{"compound": "(010)-oriented MnAlSi surface", "space_group": "Pnma", "system": "4.5 Å film", "method": "r²SCAN", "largest on-site spin moment [Bohr magnetons]": 3.222}
{"compound": "Zr4Ag3", "space_group": "I4/mmm", "system": "(100) surface, 6.7 Å film", "method": "r²SCAN", "DOS near E_F (about ±0.2 eV) [states/eV per atom]": 0.984}
{"compound": "Ca4ZrPd5", "space_group": "P4/mmm", "method": "rev-vdW-DF2", "remark": "doubtful: it includes the strain energy of another functional's geometry", "formation energy from the elements [eV per atom]": -0.7}
{"compound": "Ti8MoSi3C3", "space_group": "P1", "system": "close pair", "method": "DFT-LDA", "remark": "doubtful: it includes the strain energy of another functional's geometry", "defect–defect interaction energy (negative if attractive) [eV]": -0.011}